Si–Si bond scission by OH⁻ in water for the silicon model cluster SiF3–SiH2OH, plus 3 explicit H2O, etchant conc. 1 M, proceeding associatively / LC-ωPBE-D3(BJ)/SMD//B3LYP-D4 (remark: this method missed its lab check) / relative free energy of the product complex (PC) at 25 °C, with the sum of the isolated reactants set to zero -183.2 kJ mol⁻¹
the aqueous cleavage of the Sc-O bond of Sc(OH)2(H2O)-OSi(OH)3 (a cluster model of a silicate of Sc) by HF with H3O⁺, 3 further explicit waters, etchant at 1 mol/L, its parts already together, a path on which the metal first binds the new group / ωB97M-V/SMD//B3LYP-D4 (remark: this method missed its lab check; includes the metal's uptake of water; the metal may hold too few waters; forms with a further bridge, which can be much lower, were left out) / relative free energy of the product complex (PC) at 25 °C, with the sum of the isolated reactants set to zero -132.8 kJ mol⁻¹